First-principles data

[r²SCAN+rVV10] C2HN3PbS (space group Pbca): bulk-to-shear modulus ratio = 1.88, vl = 2.81 km s⁻¹, transverse sound velocity = 1.56 km s⁻¹, average sound velocity = 1.74 km s⁻¹, TD = 210 K, minimum phonon thermal conductivity = 0.54 W/m-K
[DFT (r2SCAN)] Sr2Au4InGa3 (space group P-4m2) (remark: metallic, and in good metals electrons carry most of the heat): bulk-to-shear modulus ratio = 3.05, vl = 3.34 km s⁻¹, transverse sound velocity = 1.60 km s⁻¹, average sound velocity = 1.79 km s⁻¹, TD = 190 K, minimum phonon thermal conductivity = 0.46 W/m-K
[DFT (r2SCAN)] Th2S3 (space group Pnma): bulk-to-shear modulus ratio = 2.06, vl = 4.53 km s⁻¹, transverse sound velocity = 2.46 km s⁻¹, average sound velocity = 2.74 km s⁻¹, TD = 285 K, minimum phonon thermal conductivity = 0.64 W/m-K
[DFT (r2SCAN)] Sc8SnS4 (space group I4/m) (remark: metallic, and in good metals electrons carry most of the heat): bulk-to-shear modulus ratio = 2.20, vl = 5.96 km s⁻¹, transverse sound velocity = 3.17 km s⁻¹, average sound velocity = 3.54 km s⁻¹, TD = 385 K, minimum phonon thermal conductivity = 0.91 W/m-K
[DFT (r2SCAN)] CaCo5P3 (space group Cmcm) (remark: metallic, and in good metals electrons carry most of the heat): bulk-to-shear modulus ratio = 1.76, vl = 7.02 km s⁻¹, transverse sound velocity = 3.99 km s⁻¹, average sound velocity = 4.43 km s⁻¹, TD = 566 K, minimum phonon thermal conductivity = 1.5 W/m-K
[r²SCAN+rVV10] Sn2WO5 (space group P2_1/c): bulk-to-shear modulus ratio = 1.87, vl = 3.00 km s⁻¹, transverse sound velocity = 1.67 km s⁻¹, average sound velocity = 1.86 km s⁻¹, TD = 219 K, minimum phonon thermal conductivity = 0.55 W/m-K
[DFT (r2SCAN)] YNi4Ga6 (space group P-6m2) (remark: metallic, and in good metals electrons carry most of the heat): bulk-to-shear modulus ratio = 2.67, vl = 5.05 km s⁻¹, transverse sound velocity = 2.52 km s⁻¹, average sound velocity = 2.83 km s⁻¹, TD = 346 K, minimum phonon thermal conductivity = 0.95 W/m-K
[DFT (r2SCAN)] Mg3MnNi8 (space group R3m) (remark: metallic, and in good metals electrons carry most of the heat): bulk-to-shear modulus ratio = 1.96, vl = 6.05 km s⁻¹, transverse sound velocity = 3.34 km s⁻¹, average sound velocity = 3.72 km s⁻¹, TD = 476 K, minimum phonon thermal conductivity = 1.3 W/m-K
[DFT (r2SCAN)] LaYNi4 (space group F-43m) (remark: metallic, and in good metals electrons carry most of the heat): bulk-to-shear modulus ratio = 2.91, vl = 4.57 km s⁻¹, transverse sound velocity = 2.22 km s⁻¹, average sound velocity = 2.49 km s⁻¹, TD = 297 K, minimum phonon thermal conductivity = 0.80 W/m-K
[DFT (r2SCAN)] Ca2Co2Rh2IrB4 (space group Fmmm) (remark: metallic, and in good metals electrons carry most of the heat): bulk-to-shear modulus ratio = 2.17, vl = 6.30 km s⁻¹, transverse sound velocity = 3.36 km s⁻¹, average sound velocity = 3.76 km s⁻¹, TD = 477 K, minimum phonon thermal conductivity = 1.3 W/m-K
[DFT (r2SCAN)] NaLiB4O7 (space group Fdd2): bulk-to-shear modulus ratio = 1.45, vl = 7.05 km s⁻¹, transverse sound velocity = 4.23 km s⁻¹, average sound velocity = 4.68 km s⁻¹, TD = 665 K, minimum phonon thermal conductivity = 2.0 W/m-K
[DFT (r2SCAN)] CaLaRhGe2 (space group C2/m) (remark: metallic, and in good metals electrons carry most of the heat): bulk-to-shear modulus ratio = 2.61, vl = 4.19 km s⁻¹, transverse sound velocity = 2.11 km s⁻¹, average sound velocity = 2.36 km s⁻¹, TD = 246 K, minimum phonon thermal conductivity = 0.57 W/m-K
[DFT (r2SCAN)] Mg2FeRh3 (space group P4/mmm) (remark: metallic, and in good metals electrons carry most of the heat): bulk-to-shear modulus ratio = 1.86, vl = 5.66 km s⁻¹, transverse sound velocity = 3.17 km s⁻¹, average sound velocity = 3.52 km s⁻¹, TD = 433 K, minimum phonon thermal conductivity = 1.1 W/m-K
[r²SCAN+rVV10] Sr5Sb3F (space group I4/mcm): bulk-to-shear modulus ratio = 1.48, vl = 3.87 km s⁻¹, transverse sound velocity = 2.31 km s⁻¹, average sound velocity = 2.55 km s⁻¹, TD = 238 K, minimum phonon thermal conductivity = 0.46 W/m-K
[r²SCAN+U] SrV2O(PO4)2 (space group Pnma): bulk-to-shear modulus ratio = 2.22, vl = 6.56 km s⁻¹, transverse sound velocity = 3.48 km s⁻¹, average sound velocity = 3.89 km s⁻¹, TD = 498 K, minimum phonon thermal conductivity = 1.4 W/m-K
[r²SCAN+rVV10] Ni2IrTe6 (space group C2/m) (remark: metallic, and in good metals electrons carry most of the heat): bulk-to-shear modulus ratio = 1.82, vl = 3.35 km s⁻¹, transverse sound velocity = 1.88 km s⁻¹, average sound velocity = 2.10 km s⁻¹, TD = 218 K, minimum phonon thermal conductivity = 0.48 W/m-K